| Formula | System | Theory | Remark | Result |
|---|---|---|---|---|
| w-aluminum nitride | beryllium–hafnium complex (BeAl–HfAl), charge 0, atom: N with 1 Be at 1.84 Å, 2 Al at 1.87 Å and 1 Hf at 2.00 Å, 1.8 Å from the defect | HSE06 ΔSCF on r2SCAN geometries | such values missed their lab check | core-level N 1s binding-energy shift (relative to the perfect crystal) -0.34 eV |
| OH-terminated 4H-SiC(0001) (one OH per surface Si atom) | N atom (in C6H18N3Ti; bonded to 2 C and Ti; one of 3 alike) of the adsorbed product of the step O-H* + Ti(NMe2)4 → O-Ti(NMe2)3* + HNMe2, at a coverage of 1.02/nm² | r2SCAN ΔSCF on r2SCAN+rVV10 geometries | not checked against measurements; an idealized termination; the product may have lower forms | core-level N 1s binding-energy shift (relative to N bonded to 2 C and Ti in gaseous Ti(NMe2)4) -0.04 eV; initial-state part of the N 1s shift (relative to N bonded to 2 C and Ti in gaseous Ti(NMe2)4) 0.98 eV; final-state (screening) part of the N 1s shift (relative to N bonded to 2 C and Ti in gaseous Ti(NMe2)4) -1.02 eV |